DFT results

Within r²SCAN, La incorporated on the Si sublattice in titanium silicide Ti₅Si₃ [P6₃/mcm, hexagonal] is found to have a μ(La) of 0.03 μ_B, an Ω_rel of 14.2 Å3, a closest La-Ti contact of 2.52 Å and a closest La-Si contact of 3.12 Å.